Within r2SCAN+U, Fe2O(PO4) in C2/c is found to have a hole mass (along a) of 1.0 m_e and a hole mass (along b) of 1.0 m_e.
Within r²SCAN, CsRbHfO3 in Cmcm is found to have a hole mass (along c) of 1.2 m_e, a hole mass (along a) of 11 m_e and a hole mass (along b) of 49 m_e.
Bi2AlS4Br in C2/m was studied in r2SCAN+rVV10, where its hole mass (at 16° from the normal to the bc plane) equals 0.55 m_e, its hole mass (along b) equals 0.62 m_e and its hole mass (at 16° from c) equals 3.4 m_e.
Within r²SCAN, Bi4NiS7 in C2/m is found to have a hole mass (at 16° from [10−1]) of 0.91 m_e, a hole mass (along b) of 2.1 m_e and a hole mass (at 20° from [101]) of 2.4 m_e.
MnIn(BF4)F2 in C2 was studied in r2SCAN+U, where its hole mass (along b) equals 2.5 m_e, its hole mass (at 16° from [101]) equals 4.5 m_e and its hole mass (at 3° from [10−1]) equals 7.6 m_e.
TiVMoO6 in P4_2nm was studied in r2SCAN+U, where its hole mass (in the ab plane) equals 1.6 m_e and its hole mass (along c) equals 14 m_e.
Within r2SCAN+U, Mg2ScMoO6 in P1 is found to have a hole mass (at 16° from [10−1]) of 4.9 m_e and a hole mass (at 21° from b) of 8.0 m_e.
Cd5OS4 in I-4m2 was studied in r²SCAN, where its hole mass (in the ab plane) equals 1.3 m_e and its hole mass (along c) equals 2.8 m_e.